DFT results

At the optB88-vdW level, L10 VRh (-1% [100] uniaxial strain) shows a DOS within ~0.2 eV of E_F of 1.123 states/eV per atom, a mean magnitude of the group velocity on the Fermi surface of 4.388 10⁵ m/s, a strain energy of 1.270 meV atom⁻¹ and a σ (uniaxial, tension positive) of -3.292 GPa. At the MN12-SX level, HgBiSb in C2/m shows a DOS within ~0.2 eV of E_F of 0.256 states/eV per atom. At the DFT-LDA level, β-W-type Nb3In (-1% (001) biaxial strain) shows a DOS within ~0.2 eV of E_F of 1.581 states/eV per atom. According to DFT (PBEsol), NbWCN in P3m1 (at 12 GPa) has a DOS within ~0.2 eV of E_F of 0.445 states/eV per atom. According to HSE06 hybrid DFT, MgScAu in P-62m has a DOS within ~0.2 eV of E_F of 0.716 states/eV per atom. According to rMS-RPBEl, Ti6MnCo in I4/mmm has a DOS within ~0.2 eV of E_F of 1.133 states/eV per atom. At the LAK level, CrIr5 in P-62m shows a DOS within ~0.2 eV of E_F of 0.780 states/eV per atom. According to DFT-LDA, Ag2CuIn in P4/mmm has a DOS within ~0.2 eV of E_F of 0.296 states/eV per atom. At the rev-vdW-DF2 level, BaRh2Sb2 in I4/mmm shows a DOS within ~0.2 eV of E_F of 0.846 states/eV per atom. According to r2SCAN meta-GGA, W3NbAl2N2 in P3m1 (constrained to the Ti3NbAl2N2 lattice) has a DOS within ~0.2 eV of E_F of 0.788 states/eV per atom. According to DFT (PBEsol), CdNbPt2 in P4/mmm (constrained to the MgNbPt2 lattice) has a DOS within ~0.2 eV of E_F of 0.424 states/eV per atom. At the r2SCAN meta-GGA level, Mn2FeCoNi2 in P3m1 (constrained to the Mn2FePtNi2 lattice) shows a DOS within ~0.2 eV of E_F of 0.830 states/eV per atom, a spin polarization near the Fermi level of -63.10 % and a largest local magnetic moment (spin contribution) of 3.803 μB. According to PBEsol+SOC, USnS in P4/nmm has a DOS within ~0.2 eV of E_F of 1.707 states/eV per atom, a largest local magnetic moment (spin contribution) of 1.634 μB and a largest single-atom μ_orb (magnitude) of 2.213 μB. According to TM, In4Bi in Cmce (remark: doubtful) has a DOS within ~0.2 eV of E_F of 0.435 states/eV per atom. According to DFT (PBEsol), MnPdCo3Ni3 in Amm2 has a DOS within ~0.2 eV of E_F of 1.269 states/eV per atom, a spin polarization near the Fermi level of -42.80 % and a largest local magnetic moment (spin contribution) of 3.007 μB. According to r2SCAN meta-GGA, V3Cr3Sb2 in R32 (5 GPa) has a DOS within ~0.2 eV of E_F of 0.746 states/eV per atom.